Calculated properties

compound  symmetry  case  theory  remark  result  expt.
CuAu-ordered GaInP2  #115  -  mBJ  -  theoretical electronic band gap 1.77 eV  Ga0.5In0.5P (alloy, F-43m): band gap = 1.9 eV (298 K, direct, random alloy (disordered Ga/In))
beta-platinum(IV) oxide  -  +2.4% (001) biaxial strain, out-of-plane dimension fixed  PET-OMat-S (machine-learned potential)  without LO-TO splitting  highest optical phonon frequency at Γ 617 cm^-1  unstrained PtO2 (α, P-3m1): highest zone-centre phonon = 560 cm⁻¹ (Eg, highest of Raman-active modes only, Raman scattering)
SrCu2Ga intermetallic  #166  uniaxially strained by +0.5% along [0001]  DFT-PBEsol  -  density of states within about 0.2 eV of the Fermi energy 0.480 states/eV per atom; average electron speed at the Fermi level 6.229 10⁵ m/s; E(ε) − E(0) 0.112 meV per atom; uniaxial stress σ (positive in tension) 0.450 GPa  -
Li2Ni3SbO8  R-3m  -  DFT-PBEsol  -  cell volume per atom 10.1 A^3/atom  -
PZT 50/50  #38  -  DFT (r2SCAN)  -  theoretical electronic band gap 2.60 eV  -
VFe2 intermetallic  #164  -  DFT-PBEsol  -  density of states at the Fermi level 1.364 states/eV per atom; average electron speed at the Fermi level 2.727 10⁵ m/s; degree of spin polarisation around EF 13.04 %; largest on-site spin moment 0.949 Bohr magnetons  -
HfSSe  -  sheet  vdW-DF2  -  electron affinity 5.29 eV  -
Ge2N8SiSn3  #12  [001] axis strained by +2%, remaining dimensions unchanged  DFT-PBEsol  -  theoretical electronic band gap 0.84 eV  -
Al4HfZrC5  R3m  -3% biaxial strain in the (0001) plane  PET-MAD-S 1.6 (machine-learned potential)  -  E(ε) − E(0) 32.77 meV per atom; mean biaxial stress (tension positive) -15.55 GPa  -
Fe2PtPdNi4 intermetallic  #47  +2% (001) biaxial strain  DFT-PBEsol  -  maximum first-shell bond length around iron 2.610 angstrom; perpendicular strain ε⊥ along the (001) normal -2.290 %  -
wurtzite AlN  P63mc  +1.6% biaxial strain in the (11-20) plane  PBE0@PBE  -  theoretical electronic band gap 6.00 eV  unstrained AlN (P63mc): band gap = 6.02 eV (298 K, direct)
W3MoS8 (tungsten molybdenum sulfide)  #187  -  PET-MAD-S 1.6+D3(BJ) (machine-learned potential)  -  cell volume per atom 17.9 A^3/atom  -